Crystal & Space group & Case & Method & Remark & Result \\
\hline
MgPdGa & I4mm & (100) surface, 8.1 Å film & rMS-RPBEl & - & density of states within about 0.2 eV of the Fermi level 0.343 states/eV per atom \\
Rh3NiGa2 & P-3m1 & - & HSE & - & density of states within about 0.2 eV of the Fermi level 0.180 states/eV per atom; spin polarisation near the Fermi level -13.81 %; largest spin moment on one atom 1.374 μB \\
Sc₆Al₂O & Fm3̄m, cubic & (111) face, 5.1 Å film & r²SCAN & - & density of states within about 0.2 eV of the Fermi level 1.216 states/eV per atom \\
Fe3Si & P63/mmc & (0001) surface, 6.1 Å film & HSE & - & density of states within about 0.2 eV of the Fermi level 0.291 states/eV per atom; spin polarisation near the Fermi level -8.77 %; largest spin moment on one atom 2.952 μB \\
B2 TiRu & Pm-3m & (110) surface, 8.6 Å film & BLYP & - & density of states within about 0.2 eV of the Fermi level 0.770 states/eV per atom \\
Ta₃WMn₂ & - & (101) thin film, about 12 Å thick ({310} on the underlying cubic axes), with Co for the outermost Mn & HSE & doubtful: a missing or small moment may come from starting with too little spin, or none & density of states within about 0.2 eV of the Fermi level 0.529 states/eV per atom \\
WRh5 & P-62m & (10-10) surface, 12.2 Å film & r2SCAN+D3(BJ)-ATM+SOC & - & density of states within about 0.2 eV of the Fermi level 1.225 states/eV per atom \\
Sc2ZnGa & Fm-3m & (110) surface, 11.7 Å film & HSE & - & density of states within about 0.2 eV of the Fermi level 0.664 states/eV per atom \\
HfTiAg₂ & P4mm, tetragonal & - & optB86b-vdW & - & density of states within about 0.2 eV of the Fermi level 0.592 states/eV per atom; mean Fermi velocity 3.999 10⁵ m/s \\
ScIrGa2 & P21/m & (001) surface, 9.6 Å film & HSE & - & density of states within about 0.2 eV of the Fermi level 0.252 states/eV per atom \\
La₂FePdO₆ & R3̄, rhombohedral & (112̄0) face, 11.3 Å film & r2SCAN+rVV10 & not the ground state & density of states within about 0.2 eV of the Fermi level 0.112 states/eV per atom; spin polarisation near the Fermi level 98.17 %; largest spin moment on one atom 3.610 μB \\
Ca₄ZnAl & P4/mmm, tetragonal & (110) face, 5.2 Å film & LDA & doubtful & density of states within about 0.2 eV of the Fermi level 0.963 states/eV per atom \\